Calculated properties

Task: estimate the r²SCAN+rVV10 result for Ba6AsSe2Cl3 [C2/m].
Answer: absorption cross section per unit volume of a small sphere in water from 400 to 700 nm 6.6 μm²/μm³ and absorption cross section per unit volume of a small sphere in water from 700 to 1350 nm 29 μm²/μm³

Q: What does r²SCAN+rVV10 shifted to the HSE06 gap give for CsAuSnSe3 [C2/m]?
A: The calculated excess of the optical onset over the energy gap is 0.05 eV, the lowest photon energy with direct absorption coefficient α_dir ≥ 10 μm⁻¹ is 2.70 eV, the direct absorption coefficient at 589 nm is 2.4 per μm and the ideal solar cell efficiency for a 0.5 μm thick absorber with direct absorption only is 22.5 %.

Q: What does r²SCAN+U give for FeSnWO6 [C2/c]?
A: The nearest-neighbour bond length d(W–O) is 1.90 Å, the nearest-neighbour bond length d(Fe–O) is 2.05 Å and the nearest-neighbour bond length d(Sn–O) is 2.06 Å.

Task: estimate the r2SCAN meta-GGA result for Rh5SnSi [P4/mmm].
Answer: density of electronic states at ε_F 0.72 per eV per atom

Q: What does r2SCAN meta-GGA give for Sr2Co2Ge2C [C2/m]?
A: The maximum ρλ over the transport axes is 44.3 ×10⁻¹⁶ Ω m².

Task: estimate the r2SCAN meta-GGA result for Rb3Li2ZnF9 [P-3m1].
Answer: spectral reflectance R(λ) at 450 nm 20 %, spectral reflectance R(λ) at 550 nm 5 %, spectral reflectance R(λ) at 633 nm 1 % and spectral reflectance R(λ) at 650 nm 1 %

Q: What does r2SCAN meta-GGA give for Mg5Zn [Cm]?
A: The nearest-neighbour bond length d(Mg–Zn) is 2.90 Å and the closest Mg–Mg contact distance is 2.97 Å.

Q: What does r2SCAN meta-GGA give for CaY3Zn2 [P4/mmm]?
A: The average volume per atom is 28 Å^3/atom.

Task: estimate the r2SCAN meta-GGA result for Pt2MnAl [P4/mmm].
Answer: width of the hyperbolic region 0.00 eV and mean interband ε″ (800–2500 nm) 41

Task: estimate the r²SCAN+rVV10 result for Tl2ReBr4Cl2 [C2/m].
Answer: calculated energy gap 1.5 eV

Q: What does r²SCAN+U give for CaCo2(PO4)2 [C2/c]?
A: The net spin moment is 0.2 Bohr magnetons per atom.

Task: estimate the r2SCAN meta-GGA result for Y2Ir3Ge [P63/mmc].
Answer: mean interband ε″ (800–2500 nm) 39

Task: estimate the HSE06 hybrid DFT result for Sr3Fe2IrO9 [P-3m1].
Answer: largest magnitude of the magnetisation integrated over one Fe-centred atomic sphere 3.87 μ_B, largest magnitude of the magnetisation integrated over one Ir-centred atomic sphere 1.28 μ_B and largest magnitude of the magnetisation integrated over one O-centred atomic sphere 0.23 μ_B

Q: What does r2SCAN meta-GGA give for La3Ag4Sn2Ge2 [Immm]?
A: The enthalpy of formation is -0.7 eV/atom.

Q: What does r2SCAN meta-GGA give for ThFe2Si2 [I4/mmm]?
A: The ⟨q_Bader⟩(Th) is 1.75 e, the ⟨q_Bader⟩(Fe) is -0.12 e and the ⟨q_Bader⟩(Si) is -0.76 e.

Q: What does HSE06 hybrid DFT give for CuGe2P3 [Imm2]?
A: The calculated energy gap is 0.3 eV.
In the lab, CuGe2P3 (phase not stated) shows a band gap of 0.9 eV (298 K).

Q: What does r²SCAN+rVV10 shifted to the HSE06 gap give for Hg(PF6)Br [P1]?
A: The n(589 nm) at 31° from the b axis is 1.56, the principal index of refraction at λ = 589 nm with vibration direction 27° from c is 1.65 and the refractive index n along [100] at λ = 589 nm is 2.13.

Q: What does r2SCAN meta-GGA give for Ca2Pd2Sn [Fdd2]?
A: The width of the hyperbolic region is 0.00 eV and the mean interband ε″ (800–2500 nm) is 45.

Task: estimate the r2SCAN meta-GGA result for NiSbP [P2_13].
Answer: per-atom electron population of the occupied P(3p) states 3.7 and E_F-referenced center of mass of the occupied P 3p partial DOS -3.59 eV

Task: estimate the r2SCAN meta-GGA result for Ba5Au6 [Cmmm].
Answer: average volume per atom 33 Å^3/atom

Q: What does r2SCAN meta-GGA give for ZrFe10Si2 [Immm]?
A: The partial DOS of Zr 4d states at E_F per eV and Zr atom is 0.48, the partial DOS of Fe 3d states at E_F per eV and Fe atom is 0.49 and the partial DOS of Si 3p states at E_F per eV and Si atom is 0.27.

Q: What does r²SCAN+rVV10 give for La4PtSe2S [P2/m]?
A: The bare conduction-electron plasma energy E_p is 2.50 eV, the smallest eigenvalue of the unscreened plasma frequency tensor is 1.95 eV, the lowest volume plasmon energy E_p is 2.08 eV, the width of the transparent window on the high-energy side of the plasmon is 0.00 eV, the −ε′/ε″ (633 nm) is 0.17 and the solar-weighted absorptance of an optically thick sample is 59 %.

Task: estimate the HSE06 hybrid DFT result for C12H12N2O2S2 [P-1].
Answer: calculated energy gap 4.1 eV

Q: What does r2SCAN meta-GGA give for Ca2GeS4 [Pnma]?
A: The r2SCAN band gap without spin-orbit coupling is 2.99 eV.